DFT results

* Sr4HfTiZr2O12 in P4/m: DFT (PBEsol) volume 13.2 Å^3/atom
* Ni2FeMn in Pmmm, No. 47: DFT (PBE) volume 11.8 Å^3/atom